{"compound": "clean wurtzite ZnO(10-10)", "system": "surface O atom (bonded to Zn, and to W of the adsorbate; 2.0 Å above the adsorbate-free surface's top heavy atom) beside the adsorbed product of the step WF5* → WF4* + F* (earlier: WF6 dissociates at its bond to F), adsorbed at a surface density of 0.75 × 10¹⁴ per cm²", "method": "r2SCAN+rVV10", "remark": "the product may have lower forms", "d(O–Zn) [Å]": 1.99, "surface–adsorbate O–W bond length [Å]": 1.76}